First-principles data

| Formula | Space group | Case | Theory | Remark | Result |
|---|---|---|---|---|---|
| Cd3MgSe3Te | Pmm2 | - | DFT-HSE06 | - | mean density of states in a window of roughly ±0.2 eV centred on EF 0.035 states/eV per atom |
| ditantalum silicide | I4/mcm | uniaxial [110] strain of +2.4%, laterally clamped | vdW-DF3-opt1 | - | mean density of states in a window of roughly ±0.2 eV centred on EF 0.585 states/eV per atom; elastic strain energy 10.12 meV/atom; uniaxial tensile stress (negative in compression) 8.342 GPa |
| Nb3Co | P4/mmm | - | DFT (LDA) | - | mean density of states in a window of roughly ±0.2 eV centred on EF 0.975 states/eV per atom; mean Fermi velocity ⟨vF⟩ 3.490 10⁵ m/s; spin polarisation in the vicinity of the Fermi level 9.17 %; highest spin moment of any atom 0.791 Bohr magnetons |
| La4GeSi3 | Pmm2 | -0.75% biaxial strain in the (001) plane | DFT-PBEsol | - | mean density of states in a window of roughly ±0.2 eV centred on EF 0.881 states/eV per atom; elastic strain energy 1.238 meV/atom; average in-plane normal stress (+ tensile, − compressive) -1.098 GPa |
| trinickel nitride | P6322 | under biaxial strain of +2% in the (10-10) plane | vdW-DF2 | - | mean density of states in a window of roughly ±0.2 eV centred on EF 0.610 states/eV per atom |
| Al4CuIr5 | P4/mmm | - | PBEsol+SOC | - | mean density of states in a window of roughly ±0.2 eV centred on EF 0.300 states/eV per atom |
| Al2CoPt2 | Imm2 | in the unit cell of CoAg2Al2 | mBEEF | - | mean density of states in a window of roughly ±0.2 eV centred on EF 0.409 states/eV per atom; spin polarisation in the vicinity of the Fermi level -27.74 %; highest spin moment of any atom 1.638 Bohr magnetons |
| Hf2Ni3Si4 | P-3m1 | - | vdW-DF-C09 | - | mean density of states in a window of roughly ±0.2 eV centred on EF 0.350 states/eV per atom |
| Ni2Se3 | R-3m | - | TM | - | mean density of states in a window of roughly ±0.2 eV centred on EF 0.632 states/eV per atom |
| Mo4Ta3 | I4/mmm | in the unit cell of Ta3V4 | r²SCAN+SOC | - | mean density of states in a window of roughly ±0.2 eV centred on EF 0.485 states/eV per atom |
| InN2PbTi4 | P-6m2 | under biaxial strain of -3.6% in the (0001) plane | revTPSS | - | mean density of states in a window of roughly ±0.2 eV centred on EF 0.543 states/eV per atom |
| Pd4RhSc5 | P4/mmm | - | WC | - | mean density of states in a window of roughly ±0.2 eV centred on EF 0.638 states/eV per atom |
| Hf3PdCoAgAl3 | P-6 | on the lattice of Hf3PdCoCuAl3 | BEEF-vdW | - | mean density of states in a window of roughly ±0.2 eV centred on EF 0.430 states/eV per atom |
| Hf2PdP | Cmcm | - | r²SCAN+D3(BJ) | - | mean density of states in a window of roughly ±0.2 eV centred on EF 0.577 states/eV per atom |
| Ga4Pd3Sr2Zn | P-4m2 | - | DFT-r2SCAN | - | mean density of states in a window of roughly ±0.2 eV centred on EF 0.493 states/eV per atom; shear modulus (VRH average) 20.65 GPa; E_VRH 57.06 GPa; C11 120.2 GPa; C12 43.25 GPa; C13 74.51 GPa |
| TaNbMo8 | P4/m | +1% biaxial strain in the (100) plane, other dimensions held | DFT-PBEsol | - | mean density of states in a window of roughly ±0.2 eV centred on EF 0.509 states/eV per atom; elastic strain energy 5.399 meV/atom; average in-plane normal stress (+ tensile, − compressive) 5.741 GPa |
| Mo4W5 | C2/m | under biaxial strain of -1% in the (001) plane | TM | - | mean density of states in a window of roughly ±0.2 eV centred on EF 0.502 states/eV per atom |
| FeRh4Si2 | R-3m | - | DFT (LDA) | - | mean density of states in a window of roughly ±0.2 eV centred on EF 0.541 states/eV per atom; spin polarisation in the vicinity of the Fermi level -24.54 %; highest spin moment of any atom 2.833 Bohr magnetons |
| PbPtN | P42/mmc | - | DFT-HSE06 | - | mean density of states in a window of roughly ±0.2 eV centred on EF 0.248 states/eV per atom |
| In2ScSe4 | R-3m | - | optB88-vdW | - | mean density of states in a window of roughly ±0.2 eV centred on EF 0.515 states/eV per atom |
| CrCs2F2I4 | I4/mmm | - | BEEF-vdW | - | mean density of states in a window of roughly ±0.2 eV centred on EF 1.087 states/eV per atom; spin polarisation in the vicinity of the Fermi level 65.19 %; highest spin moment of any atom 2.558 Bohr magnetons |
| Pb4Sc5 | C2/m | - | r²SCAN+SOC | - | mean density of states in a window of roughly ±0.2 eV centred on EF 0.648 states/eV per atom |
| NiPt2 | Cmmm | - | PBEsol+SOC | - | mean density of states in a window of roughly ±0.2 eV centred on EF 1.685 states/eV per atom; highest spin moment of any atom 0.568 Bohr magnetons; maximum absolute m_orb over all atomic sites 0.081 Bohr magnetons |
| Al3Co2PdZr3 | P-62m | - | DFT-PBEsol | - | mean density of states in a window of roughly ±0.2 eV centred on EF 0.554 states/eV per atom |
| AlGaMg6Pd2 | Pmm2 | uniaxial strain ε = +0.5% along [010] | vdW-DF-cx | - | mean density of states in a window of roughly ±0.2 eV centred on EF 0.365 states/eV per atom |
| Hf4TaN4 | I4/m | - | rVV10 | - | mean density of states in a window of roughly ±0.2 eV centred on EF 0.290 states/eV per atom |
| cobalt monotelluride | I4/m | - | DFT-r2SCAN | - | mean density of states in a window of roughly ±0.2 eV centred on EF 0.723 states/eV per atom |
| AsBiW | I4/mmm | - | DFT-HSE06 | - | mean density of states in a window of roughly ±0.2 eV centred on EF 0.539 states/eV per atom |
| Au3Ta | Pmmn | in the unit cell of ZrAu3 | DFT-HSE06 | - | mean density of states in a window of roughly ±0.2 eV centred on EF 0.251 states/eV per atom |
| A15 Mo3Si | Pm-3n | +1.5% biaxial strain in the (001) plane | DFT-r2SCAN | doubtful | mean density of states in a window of roughly ±0.2 eV centred on EF 0.482 states/eV per atom |
| Au2Pb3 | P63/mmc | - | mBEEF | - | mean density of states in a window of roughly ±0.2 eV centred on EF 0.474 states/eV per atom |
| Tl2Se | P-3m1 | on the lattice of In2Se | r²SCAN+rVV10 | - | mean density of states in a window of roughly ±0.2 eV centred on EF 0.171 states/eV per atom |